diffusion of the Si self-interstitial along the coincidence interface of B20 CoSi(001) with N-terminated TiN(111), 6:15 surface unit cells, twist angle 0°, in-plane strain in TiN of 1.5% and -2.4%
functional: PBEsol
remark: the same calculation in r2SCAN missed its lab check; an idealized interface; the defect's lowest form includes an antisite, and might come apart; not relaxed in its magnetic state; the interface was relaxed in a higher electronic state
segregation energy from the same defect in bulk CoSi (negative if bound): -5.66 eV